Gd2S3-type Sc$_{2}$O$_{3}$ / HISS / theoretical smallest direct gap 4.787 eV [observed: Sc2O3 (cubic, Ia-3): band gap = 6.0 eV]
Y2BiSbSe6 (Pm), on the lattice of Y2BiSbS6 / hybrid DFT (HSE06) / theoretical smallest direct gap 1.248 eV